First-principles data

Calculations on hexagonal TlCdBa [P6₃/mmc, #194] with r2SCAN yield a volumetric mass density of 7.50 g/cm³, a ΔE vs. competing phases of -9 meV atom⁻¹, an atomization energy per atom of 2.19 eV/atom and a density of states at the Fermi level of 0.22 per eV per atom. With r2SCAN, we obtain for rock-salt silver bromide [Fm-3m, #225] an optical dielectric constant calculated with r2SCAN of 5.22. In the lab, it shows an electronic permittivity of 4.62 (298 K).